Q: What does transition-state theory on ωB97M-V//r²SCAN+rVV10 give for the reaction Ru(acac)2(CO)2 → Ru(acac)2(CO)* + CO (Ru(acac)2(CO)2 = bis(acetylacetonato)dicarbonylruthenium) on a-SiO2 with a surface OH coverage of 4.1 per nm² (1.45 nm² supercell, gas pressure 10 Pa) (remark: r2SCAN+rVV10 missed its lab check on sticking probabilities; one patch of a glass that a learned potential made; the slab has a lower form; with estimated vibrations)?
A: The log10(r_net / s⁻¹) per site at 150 °C, competing reactions neglected is -8.5, the log10(r_net / s⁻¹) per site at 250 °C, competing reactions neglected is -7.6, the log10(r_net / s⁻¹) per site at 350 °C, competing reactions neglected is -7.0 and the log10(r_net / s⁻¹) per site at 450 °C, competing reactions neglected is -6.5.